tetragonal Li$_5$PS [#123] / DFT (PBEsol) / electron effective mass: 0.51 m_e
monoclinic CuZrPO$_5$ [#15] / DFT (PBEsol) / electron effective mass: 1.44 m_e